First-principles data

[DFT (PBEsol)] CaLaPTe (R3m, #160): lowest optical phonon frequency at Γ (imaginary shown as negative) = 95.74 cm^-1
[DFT (PBEsol)] Pd2Au5Ag2 (C2/m): lowest optical phonon frequency at Γ (imaginary shown as negative) = 58.96 cm^-1
[PET-OMAD-S (machine-learned potential)] Tl2WBr6 (I4/m): lowest optical phonon frequency at Γ (imaginary shown as negative) = 20.64 cm^-1
[SevenNet-l3i5 (machine-learned potential)] intermetallic RuIr2Co2 (P-3m1, #164): lowest optical phonon frequency at Γ (imaginary shown as negative) = 52.42 cm^-1
[PET-OMat-S (machine-learned potential)] Ta3TiC2Sn2 (P3m1, #156): lowest optical phonon frequency at Γ (imaginary shown as negative) = 54.64 cm^-1
[PET-OMat-S (machine-learned potential)] Y3PS2 (P-3m1, #164): lowest optical phonon frequency at Γ (imaginary shown as negative) = 107.0 cm^-1
[DFT (PBEsol)] potassium indium sulfide (KInS) (Cmcm, #63): lowest optical phonon frequency at Γ (imaginary shown as negative) = 48.85 cm^-1
[MACE-MPA-0 (machine-learned potential)] HfGeO4 (P-42_1m, #113): lowest optical phonon frequency at Γ (imaginary shown as negative) = 104.6 cm^-1
[MACE-MPA-0 (machine-learned potential)] calcium magnesium oxide (Ca6Mg2O) (Fm-3m, #225): lowest optical phonon frequency at Γ (imaginary shown as negative) = 44.02 cm^-1
[DFT-LDA] nickel hafnium arsenide (NiHfAs2) (P4/nmm, #129): lowest optical phonon frequency at Γ (imaginary shown as negative) = 68.25 cm^-1
[MACE-MPA-0 (machine-learned potential)] intermetallic Sc2RhPd (P4/mmm, #123): lowest optical phonon frequency at Γ (imaginary shown as negative) = 96.15 cm^-1
[DFT (PBEsol)] intermetallic MgZrPtAg (F-43m, #216): lowest optical phonon frequency at Γ (imaginary shown as negative) = 74.07 cm^-1